First-principles data

Formula	System	Theory	Remark	Result
interstitial H in amorphous In2O3 (in cells of 150 atoms)	simulation cell of 150 atoms, sample ID 2	DD-PBE0 + transition-state theory with r2SCAN prefactors	a learned potential made the glass; the activation energy is too high, to judge by measurements on In-Ga-Zn oxides	activation energy of the defect's diffusivity at charge +1, 100 to 400 °C 1.41 eV; log10 of the diffusion prefactor in cm²/s (charge +1, 100 to 400 °C) -1.5
interstitial H in amorphous In-Hf-Zn-O with an In:Hf:Zn atomic ratio of 3:1:2	simulation cell of 145 atoms, sample ID 3	HISS + transition-state theory with r2SCAN prefactors	a learned potential made the glass; the activation energy is too high, to judge by measurements on In-Ga-Zn oxides	activation energy of the defect's diffusivity at charge +1, 100 to 400 °C 1.34 eV; log10 of the diffusion prefactor in cm²/s (charge +1, 100 to 400 °C) -1.2
interstitial H in amorphous In-Si-O with an In/Si atomic ratio of 5/1	simulation cell of 155 atoms, sample ID 1	DD-PBE0 + transition-state theory with r2SCAN prefactors	a learned potential made the glass; the activation energy is too high, to judge by measurements on In-Ga-Zn oxides	activation energy of the defect's diffusivity at charge +1, 100 to 400 °C 1.09 eV; log10 of the diffusion prefactor in cm²/s (charge +1, 100 to 400 °C) -2.0
interstitial H in amorphous Sn-Zn-O with an Sn/Zn atomic ratio of 1/1	sample mean	HSE06 (relaxed in HSE06) + transition-state theory with r2SCAN prefactors	a learned potential made the glass; the activation energy is too high, to judge by measurements on In-Ga-Zn oxides	activation energy of the defect's diffusivity at charge +1, 100 to 400 °C 1.18 eV